First-principles data

Calculations on a two-dimensional crystal of In<sub>2</sub>SeS (P-3m1) (3 layers) with PBE+D3 (remark: doubtful) yield an E<sub>vac</sub> − E<sub>VBM</sub> of 5.85 eV.

With rev-vdW-DF2, we obtain for a sheet of HfSSe (P2/m) (1 layer) an E<sub>vac</sub> − E<sub>VBM</sub> of 5.91 eV.

With DFT (r2SCAN), we obtain for a (11-20)-oriented surface of TlYS<sub>2</sub> (R-3m) (4.0 Å film) an E<sub>vac</sub> − E<sub>VBM</sub> of 5.70 eV.

Calculations on a sheet of ordered GaTe₀.₂₅Se₀.₂₅S₀.₅ with vdW-DF (remark: doubtful) yield an E<sub>vac</sub> − E<sub>VBM</sub> of 5.51 eV.

Calculations on a (100)-oriented surface of silica (P2<sub>1</sub>) (13.1 Å film) with PBE0@PBE yield an E<sub>vac</sub> − E<sub>VBM</sub> of 8.29 eV. Measurements on SiO2 (amorphous) find an ionisation energy of 9.4 eV.

With DFT (PBEsol), we obtain for a (11-20)-oriented surface of Ga<sub>2</sub>PAs (P3m1) (3.9 Å film) an E<sub>vac</sub> − E<sub>VBM</sub> of 5.67 eV.

Calculations on a (010)-oriented surface of PbZnO<sub>2</sub> (P2<sub>1</sub>/m) (9.2 Å film) with HSE06+D3(BJ) (remark: doubtful: the cells may differ in a second way, such as a distortion that only some of them made, so their differences needn't come from the stated change) yield an E<sub>vac</sub> − E<sub>VBM</sub> of 6.00 eV.

Calculations on a (11-20)-oriented surface of wurtzite magnesium selenide (P6<sub>3</sub>mc) (4.2 Å film) with DFT (PBEsol) yield an E<sub>vac</sub> − E<sub>VBM</sub> of 6.43 eV.

With HSE06@PBE, we obtain for a (010)-oriented surface of Ga<sub>3</sub>AlP<sub>2</sub>As<sub>2</sub> (Cm) (5.9 Å film) an E<sub>vac</sub> − E<sub>VBM</sub> of 5.66 eV.

Calculations on a two-dimensional crystal of alpha-lead(II) oxide (1 layer) with WC yield an E<sub>vac</sub> − E<sub>VBM</sub> of 4.34 eV.

Calculations on a film with its surfaces parallel to the (110) planes of indium arsenide (about 13 Å thick) with hybrid DFT (HSE06) yield an E<sub>vac</sub> − E<sub>VBM</sub> of 5.23 eV.

Calculations on a (010)-oriented surface of baddeleyite-type titanium dioxide (9.7 Å film) with DFT (PBE) yield an E<sub>vac</sub> − E<sub>VBM</sub> of 4.13 eV. In the lab, TiO2 (anatase, I41/amd) shows an ionisation energy of 7.3 eV (valence band maximum relative to vacuum).